According to r²SCAN, Pd5CuAs (P4/mmm) has a permittivity at 633 nm (ε1) of -3.3 and a permittivity at 633 nm (ε2) of 16.
According to r2SCAN+rVV10, Y6GeTe5 (C2/m) has a permittivity at 633 nm (ε1) of 4.4 and a permittivity at 633 nm (ε2) of 3.9.
According to r²SCAN, LaNi3Rh2 (Cmmm) has a permittivity at 633 nm (ε1) of -13 and a permittivity at 633 nm (ε2) of 26.
At the r²SCAN level, TiVW2 (Immm) shows a permittivity at 633 nm (ε1) of -0.31 and a permittivity at 633 nm (ε2) of 22.
According to r²SCAN, Sr2Pt2Al (C2/c) has a permittivity at 633 nm (ε1) of -3.3 and a permittivity at 633 nm (ε2) of 15.
According to r²SCAN, FeRuAlSi (F-43m) has a permittivity at 633 nm (ε1) of 8.0 and a permittivity at 633 nm (ε2) of 16.
At the r²SCAN level, Mg4Zr (I4/mmm) shows a permittivity at 633 nm (ε1) of -6.9 and a permittivity at 633 nm (ε2) of 31.
At the r²SCAN level, Ba2Ir3As4 (Fmmm) shows a permittivity at 633 nm (ε1) of 17 and a permittivity at 633 nm (ε2) of 11.
According to r²SCAN, Dy2OsB6 (Pbam) has a permittivity at 633 nm (ε1) of 14 and a permittivity at 633 nm (ε2) of 14.
According to r²SCAN, YNiP2 (P4/nmm) has a permittivity at 633 nm (ε1) of 0.02 and a permittivity at 633 nm (ε2) of 13.
According to r²SCAN, Sc3PtGa3 (C2/m) has a permittivity at 633 nm (ε1) of -2.4 and a permittivity at 633 nm (ε2) of 15.
At the r²SCAN level, Zr2AlB2 (Cmmm) shows a permittivity at 633 nm (ε1) of 6.3 and a permittivity at 633 nm (ε2) of 17.